First-principles data

An H atom (neighbours In at 1.88 Å (which has 4 O), In at 1.97 Å (4 O); nearest O at 2.73 and 2.85 Å) at an O vacancy holding one H (charge 0; as H on metal; the missing O was bonded to 3 In; nearest metals In at 2.3 Å, In at 2.3 Å, In at 3.0 Å, Zn at 3.2 Å and Ga at 3.2 Å) in low-density amorphous InGaZnO₄ (4.75 g/cm³) was studied in LAK on r2SCAN geometries (remark: not checked against measurements; a learned potential made the glass; this form is never the stable one in HSE06), where its isotropic part of the ¹H hyperfine tensor equals 64 MHz, its principal value of A(¹H) with the smallest magnitude equals 62.4 MHz, its middle eigenvalue of the ¹H hyperfine matrix (ordered by magnitude) equals 62.7 MHz and its ¹H HFCC (largest-magnitude principal component) equals 67.0 MHz.